bare TiN(100), bis(cyclopentadienyl)ruthenium adsorbed on a full inhibitor layer of ethanol (bound by EtOH → C2H5O* + ½ H2; 6.7 per nm²), 1.78 nm² cell, gas at 10 Pa / transition-state theory on r²SCAN+rVV10 (remark: not checked against measurements; with estimated vibrations) / log10 of the equilibrium site occupancy (fraction of sites) by the intact molecule at 250 °C, neglecting reactions: -8.4
clean (110) surface of tungsten, (tert-butylimido)tris(dimethylamido)tantalum adsorbed on a full inhibitor layer of butanethiol (bound by BuSH → C4H9* + S* + ½ H2; 2.7 per nm²), less one molecule per cell,, 1.48 nm² cell, gas at 10 Pa / transition-state theory on rev-vdW-DF2//r²SCAN+rVV10 (remark: not checked against measurements; the inhibitors move aside, over an unknown barrier; with estimated vibrations) / log10 of the equilibrium site occupancy (fraction of sites) by the intact molecule at 250 °C, neglecting reactions: -11.8
clean (0001) surface of ruthenium, tricarbonyl(trimethylenemethane)ruthenium adsorbed on a full inhibitor layer of acetic acid (bound by AcOH → C2H3O2* + ½ H2; 7.6 per nm²), less one molecule per cell,, 1.57 nm² cell, gas at 10 Pa / transition-state theory on r²SCAN+rVV10 (remark: not checked against measurements; the inhibitors move aside, over an unknown barrier; with estimated vibrations) / log10 of the equilibrium site occupancy (fraction of sites) by the intact molecule at 250 °C, neglecting reactions: -10.0
amorphous Al$_2$O$_3$ with 7.2×10¹⁴ OH/cm², Mo(C6H6)2 adsorbed on a full inhibitor layer of bis(dimethylamino)dimethylsilane (bound by SiMe2(NMe2)2 + H* → SiC4H12N* + C2H7N; 1.8 per nm²), 1.11 nm² cell, gas at 10 Pa / transition-state theory on HSE06-D3(BJ)//r²SCAN+rVV10 (remark: not checked against measurements; a structure isn't fully relaxed; one patch of a glass that a learned potential made; the slab has a lower form; with estimated vibrations) / log10 of the equilibrium site occupancy (fraction of sites) by the intact molecule at 250 °C, neglecting reactions: -7.0